Calculated properties

Boltzmann equation in r2SCAN+rVV10 run on MgHgTe2 [I-42d], temperature: 300 finished: average lattice thermal conductivity at 300 K from the Boltzmann transport equation with r2SCAN = 0.71 W/(m·K), lattice thermal conductivity along the least conductive direction at 300 K (BTE, r2SCAN) = 0.70 W/(m·K), anisotropy factor κ_lat(max)/κ_lat(min) at T = 300 K from the BTE with the r2SCAN meta-GGA = 1.03, mean relative spectral width of the phonon modes at 300 K from Boltzmann transport theory at the r²SCAN level = 4.93 %, wave-like tunneling fraction of the lattice thermal conductivity at 300 K from the Boltzmann transport equation with r2SCAN = 12.10 %
Boltzmann equation in r2SCAN run on BaSiP2 [I-42d], temperature: 300 finished: average lattice thermal conductivity at 300 K from the Boltzmann transport equation with r2SCAN = 2.87 W/(m·K), lattice thermal conductivity along the least conductive direction at 300 K (BTE, r2SCAN) = 2.01 W/(m·K), anisotropy factor κ_lat(max)/κ_lat(min) at T = 300 K from the BTE with the r2SCAN meta-GGA = 1.64, mean relative spectral width of the phonon modes at 300 K from Boltzmann transport theory at the r²SCAN level = 1.99 %, wave-like tunneling fraction of the lattice thermal conductivity at 300 K from the Boltzmann transport equation with r2SCAN = 4.82 %
Boltzmann equation in r2SCAN run on AgMg2InS4 [Pmn2_1], temperature: 300 finished: average lattice thermal conductivity at 300 K from the Boltzmann transport equation with r2SCAN = 2.56 W/(m·K), smallest principal value of the lattice thermal conductivity tensor at 300 K calculated with the r²SCAN functional = 2.16 W/(m·K), anisotropy factor κ_lat(max)/κ_lat(min) at T = 300 K from the BTE with the r2SCAN meta-GGA = 1.37, mean relative spectral width of the phonon modes at 300 K from Boltzmann transport theory at the r²SCAN level = 2.24 %, wave-like tunneling fraction of the lattice thermal conductivity at 300 K from the Boltzmann transport equation with r2SCAN = 5.73 %
Boltzmann equation in r2SCAN run on ScAlCO [R-3m], temperature: 300 finished: average lattice thermal conductivity at 300 K from the Boltzmann transport equation with r2SCAN = 17.20 W/(m·K), smallest principal value of the lattice thermal conductivity tensor at 300 K calculated with the r²SCAN functional = 16.83 W/(m·K), r2SCAN anisotropy ratio (max/min) of the lattice thermal conductivity κL at 300 K = 1.03, mean fractional phonon linewidth ⟨Γ/ω⟩ at T = 300 K from r²SCAN = 1.7 %, wave-like tunneling fraction of the lattice thermal conductivity at 300 K from the Boltzmann transport equation with r2SCAN = 1.79 %